Simulation summary

We ran PBEsol on Cd6ZnHg3Se2Te8 (Pm, #6) and found that its heat of formation is -0.33 eV per atom. We ran MACE-MPA-0+D3(BJ) (machine-learned potential) on Cs8K2Cu2O4TeS (I4/mmm, #139) and found that its heat of formation is -1.10 eV per atom. We ran r²SCAN+rVV10 on Si4Se3S (P1, #1) and found that its heat of formation is -0.38 eV per atom. When In4SnTe5 (I4/mmm, #139) is calculated with r²SCAN, the heat of formation is -0.35 eV per atom. When Sr5AgO6 (C2/m, #12) is calculated with HSE06 (remark: doubtful: it includes the strain energy of another functional's geometry), the heat of formation is -2.21 eV per atom. We ran r²SCAN on TaRhCu4 (F-43m) and found that its heat of formation is -0.15 eV per atom. We ran BLYP on ScPdP (Pnma, #62) (remark: doubtful: it includes the strain energy of another functional's geometry) and found that its heat of formation is -1.11 eV per atom. We ran r²SCAN on NaFeGe2O6 pyroxene (remark: not the ground state) and found that its heat of formation is -1.84 eV per atom. When Cd3Zn2SSe4 (R3m, #160) is calculated with PBEsol, the heat of formation is -0.60 eV per atom. We ran SevenNet-l3i5 (machine-learned potential) on Au5Cu4Ga2 (C2/m, #12) and found that its heat of formation is -0.07 eV per atom. When CsAgCdTe2 (I-4m2, #119) is calculated with OFR2 (remark: doubtful: it includes the strain energy of another functional's geometry), the heat of formation is -0.65 eV per atom. We ran PBEsol on YZrSe3 (P21/m) and found that its heat of formation is -1.60 eV per atom.